Computed values

Calculations on tricarbonyl(cycloheptatriene)molybdenum adsorbed on a full inhibitor layer of 3-hexyne (bound by hexyne → C6H9* + ½ H2; 2.8 per nm²), less one molecule per cell, on clean TiN(100) surface (cell footprint 1.78 nm²) with r2SCAN+rVV10 (remark: its electronic state is in doubt) yield a closest O···Ti contact, O of the molecule to Ti of the surface of 2.18 Å, a Δz of the precursor's Mo from the undisturbed layer's top heavy atom, positive above it of -0.2 Å and a total Bader charge of the adsorbed molecule of -0.57 e.